Simulation summary

The reaction H* + H* → H2(g) (recombinative desorption) at two bonded surface atoms (Ga-H and N-H) on (10-10)-oriented GaN with an otherwise clean surface and +1.5% in-plane biaxial strain (in-plane supercell area 1.35 nm²) was studied in ωB97M-V//r2SCAN+rVV10 (remark: r2SCAN+rVV10 missed its lab check on barriers), where its activation barrier equals 2.64 eV and its reverse barrier (from the adsorbed products) equals 0.82 eV. gaseous BCl(OH)2 (name: chlorodihydroxyborane) was studied in G0W0@ωB97X-D3(BJ)//ωB97X-D3(BJ), where its binding energy of occupied level 7 (counted from the highest, with levels of like energy grouped) equals 18.0 eV. Within LAK on r2SCAN geometries, a Ga atom (bonded to 5 O at 1.84 to 2.24 Å) in amorphous Ga-Zn oxide (Ga:Zn = 2:1) (defect-free, quenched sample 5) (remark: such values missed their lab check; a learned potential made the glass) is found to have a quadrupole coupling C_Q of ⁷¹Ga of 18.9 MHz. Within HSE06, a vacancy on the O sublattice paired with a Ba atom occupying a Hf lattice site in monoclinic hafnia (space group P21/c, #14) (O site, CN = 3 (Hf), d_avg = 2.08 Å, M = 1 μB (q = +1), 0 μB (q = 0)) (remark: one charge is never the lowest (negative U)) is found to have a mass-weighted displacement ΔQ between the charge states (+1/0) of 3.03 amu^½ Å and a largest displacement of an atom between the charge states (+1/0) of 0.30 Å.